Q: What does PBEsol+D3(BJ) give for Ca1 Mg2 P2 [P-3m1] (under uniaxial strain of -1.2% in the [0001] direction)?
A: The theoretical smallest direct gap is 2.400 eV.

Q: What does HSE06 give for Ag1 As1 Cl6 Cs1 [C2] (under uniaxial strain of +1% in the [001] direction)?
A: The theoretical band gap is 0.00 eV.

Task: estimate the PET-OMat-S (machine-learned potential) result for Te4 W3 [P6₃/m] (under uniaxial strain of +1.5% in the [1-100] direction) (remark: without LO-TO splitting).
Answer: top optical phonon 200 cm⁻¹

Task: estimate the HSE06 result for Al1 Ga3 Sc4 [Cm].
Answer: volume 19.8 Å³ per atom

Task: estimate the mTASK result for Cd2 S2 Se3 Zn3 [R3m].
Answer: theoretical smallest direct gap 2.431 eV

Task: estimate the PBEsol result for CaS (calcium monosulfide) [P6₃/mmc] (under uniaxial strain of -0.5% in the [11-20] direction).
Answer: energy relative to the unstrained cell 0.163 meV/atom and uniaxial stress, positive in tension -0.454 GPa

Task: estimate the r2SCAN result for Ga3Al2As5 [R3m] (remark: without LO-TO splitting).
Answer: top optical phonon 385 cm⁻¹

Task: estimate the LDA result for ZrPd2Sn [Fm-3m].
Answer: volume 17.2 Å³ per atom